Simulation summary

revPBE predicts that monoclinic V2TiWO8 (P2/m) has an average DOS within approximately ±0.4 eV of the Fermi level of 0.457 states/eV per atom, a spin polarization near the Fermi level of 81.23 % and a largest atomic spin magnetic moment of 1.374 Bohr magnetons.
PBEsol predicts that MgZn4O5 (C2/m) (+2.25% uniaxial strain along [001]) (remark: doubtful) has a direction-averaged hole mass m_h (harmonic mean) of 0.880 mₑ.
PW91 predicts that hexagonal NbN (P63mc) has an average DOS within approximately ±0.2 eV of the Fermi level of 0.307 states/eV per atom and a ⟨v_F⟩ of 3.148 10⁵ m/s.
PET-OMAD-S (machine-learned potential) gives tetragonal Ta2LaNaO6 (P4/mmm) (+2% biaxial strain in the (110) plane, other dimensions held) an E_strained − E_unstrained of 11.35 meV atom⁻¹ and an average in-plane stress (tensile positive) of 6.511 GPa.
PBE gives MnFe2Pd3 (P4/mmm) (+3% shear strain between [001] and [100]) an average nearest-neighbor distance of 2.662 angstrom, a minimum first-shell coordination distance d_min of Mn of 2.693 angstrom and a d_max from Mn to its first coordination shell of 2.775 angstrom.
r²SCAN gives Mn6AlGaC2 (P4/mmm) (on the lattice of Mn6InGaC2) an average DOS within approximately ±0.2 eV of the Fermi level of 0.578 states/eV per atom, a spin polarization near the Fermi level of -32.69 % and a largest atomic spin magnetic moment of 3.317 Bohr magnetons.
PBE gives orthorhombic AlTlPAs (Pmn21) a lowest zone-centre optic mode frequency (negative when imaginary) of 21.63 1/cm.
LDA gives rhombohedral ordered Ga0.5Al0.5N (R3m) a calculated electronic band gap of 2.88 eV.
PBEsol gives rhombohedral Y2NP (R-3m) (+0.8% uniaxial strain along [1-100]) a strain averaged over the two transverse directions of -0.217 %.
rev-vdW-DF2 predicts that trigonal Pt3TeSe5 (P3m1) (+2.4% biaxial strain in the (0001) plane) (remark: doubtful) has an average DOS within approximately ±0.2 eV of the Fermi level of 0.359 states/eV per atom.
LDA gives tetragonal SnPbO2 (P4mm) a volume per atom of 17.4 Å³ per atom.
MACE-MPA-0 (machine-learned potential) predicts that CuCdZn2O4 (Pm) has a volume per atom of 13.3 Å³ per atom.